ωB97X-D3(BJ) predicts that the activated complex in the gas-phase protolytic reaction RuCl4 + CH3CH(CH3)OH → Ru(CH3CH(CH3)O)Cl3 + HCl (on the singlet potential energy surface) has a Ru-Cl distance (breaking bond) of 2.50 Å, a Ru-Cl Mayer bond order (breaking bond) of 0.57, a H-O distance (breaking bond) of 1.26 Å, a H-O Mayer bond order (breaking bond) of 0.34, a Ru-O distance (forming bond) of 1.86 Å and a Ru-O Mayer bond order (forming bond) of 0.77.
ωB97X-D3(BJ) predicts that the initial complex of RuHCl(CO)3 with SiH4 on the gas-phase ligand-exchange pathway to RuH2(CO)3 + SiH3Cl (singlet spin state) has a Ru-Cl distance (bond that the reaction breaks) of 2.40 Å, a Ru-Cl Mayer bond order (bond that the reaction breaks) of 0.72, a Si-H distance (bond that the reaction breaks) of 1.55 Å, a Si-H Mayer bond order (bond that the reaction breaks) of 0.65, a Ru-H distance (bond that the reaction forms) of 1.82 Å and a Ru-H Mayer bond order (bond that the reaction forms) of 0.30.
ωB97X-D3(BJ) gives the product-complex minimum on the gas-phase potential energy surface for the protolysis RuHCl(CO)3 + H2 → RuH2(CO)3 + HCl (singlet spin state) a Ru-Cl distance (bond that the reaction breaks) of 2.58 Å, a Ru-Cl Mayer bond order (bond that the reaction breaks) of 0.34, a H-H distance (bond that the reaction breaks) of 2.78 Å, a H-H Mayer bond order (bond that the reaction breaks) of 0.00, a Ru-H distance (bond that the reaction forms) of 1.65 Å and a Ru-H Mayer bond order (bond that the reaction forms) of 0.80.